Computed values

PBEsol predicts that gold cluster containing 5 atoms, supported on titanium(0001) (lowest in energy among the heaped or upright isomers) (remark: the program warned about an electronic state; the slab's magnetism may be an artefact) has a d_min(Au-Au) in the cluster of 2.78 angstrom, a minimum distance to surface Ti atoms of 2.59 angstrom, a cluster net spin magnetic moment from Hirshfeld analysis of 0.0 μ_B and a metal–support adhesion energy of the whole cluster, with the free cluster held in its adsorbed shape (positive if bound) of 13.91 eV. r2SCAN+rVV10 predicts that a surface O atom (bonded to Si, and to C of the adsorbate; level with the adsorbate-free surface's top heavy atom) beside reacted CF2 (turned into CHF2 (with H from the slab, on O)) on Si(100)-(2×1), with one OH and one H on each dimer, and every OH on the same side of the row (coverage 0.85 per nm²) (remark: other products may be lower) has an O–Si bond length of 1.69 angstrom and an oxygen–carbon bond distance to the adsorbate of 1.36 angstrom.